First-principles data

monoclinic AsS2 [C2/m], at the lattice parameters of SbS2 by r2SCAN+D3(BJ) => computed direct gap Eg,dir 1.440 eV
monoclinic C20H12F2N4O4 [C2/c], (100) plane strained biaxially by +1.5%, remaining dimensions unchanged by r2SCAN+D3(BJ) => computed direct gap Eg,dir 1.681 eV